Calculated properties

* SnIrRhHf (I-4m2, tetragonal): r2SCAN meta-GGA states at the Fermi level per eV per atom of its element (Hf 5d) 0.11, states at the Fermi level per eV per atom of its element (Rh 4d) 0.21, states at the Fermi level per eV per atom of its element (Ir 5d) 0.17, states at the Fermi level per eV per atom of its element (Sn 5s) 0.003, states at the Fermi level per eV per atom of its element (Sn 5p) 0.087
* GaRhBa (P213, cubic): r2SCAN meta-GGA states at the Fermi level per eV per atom of its element (Ba 5d) 0.41, states at the Fermi level per eV per atom of its element (Rh 4d) 0.42, states at the Fermi level per eV per atom of its element (Ga 4s) 0.063, states at the Fermi level per eV per atom of its element (Ga 4p) 0.65